DFT results

hexagonal Zr-Mn-Al-Sn compound ZrMn6AlSn5 (No. 187) was studied in r2SCAN, where its mass per unit volume equals 7.34 g/cm3, its decomposition energy (negative if stable) equals 21 meV atom⁻¹, its cohesive energy per atom equals 3.63 eV atom⁻¹ and its DOS at EF equals 0.56 per eV per atom.
CuBe2GaTe4 (I-42m) was studied in HSE06, where its calculated bandgap equals 1.62 eV.
Within r²SCAN+rVV10, the (110) tetragonal Ga-Al-Bi compound GaAlBi2 surface (No. 122) is found to have an ionization potential (IP) of 4.33 eV.
Within r2SCAN, a (010) slab of monoclinic potassium molybdenum oxide (K2Mo3O10) (No. 15) is found to have a surface formation energy of 0.26 J m⁻².
Within r2SCAN, monoclinic scandium zirconium nitride (Sc5Zr4N10) (No. 12) is found to have an E_surf for the lowest-energy termination of the most easily formed face of 1.31 J m⁻² and a Φ (lowest-energy face, lowest-energy termination) of 2.84 eV.
Within HSE06+D3, ZnWN2 (P63/mmc) is found to have a calculated Eg (direct) of 2.51 eV, a calculated E_gap with SO coupling of 1.03 eV, a mass per unit volume of 12.12 g/cm3 and a decomposition energy (negative if stable) of -66 meV atom⁻¹.
trigonal Er-Rh-Zn compound ErRh3Zn2 (No. 164) was studied in r2SCAN, where its modulus of rigidity (G) equals 60 GPa and its elastic modulus equals 159 GPa.
Within the study of adsorption in HSE06+D4 (starting from r²SCAN's structures), a (011) slab of orthorhombic calcium aluminum selenide (CaAl2Se4) (No. 66) is found to have an E_ads(O) from HSE06+D4 of 1.38 eV, an E_ads(S) from HSE06+D4 of 0.26 eV and a ΔE_O* − ΔE_S* at the HSE06-D4 level of 1.12 eV.
tetragonal Mn-Al compound MnAl4 (No. 87) was studied in r2SCAN, where its mean E_vac for a set of vacancies equals 0.99 eV.
Within r2SCAN, Sc3NiSn2 (Pnma) (remark: the magnetic order is undecided) is found to have a net spin moment of 0.11 μB per atom.
the (100) cubic Zr-Cu-Ag compound ZrCu4Ag surface (No. 216) was studied in r²SCAN+rVV10, where its E_vac − EF equals 4.56 eV.
SrTi3N (P4/mmm) was studied in r2SCAN, where its mass per unit volume equals 4.62 g/cm3, its decomposition energy (negative if stable) equals 829 meV atom⁻¹, its cohesive energy per atom equals 4.17 eV atom⁻¹ and its DOS at EF equals 1.02 per eV per atom.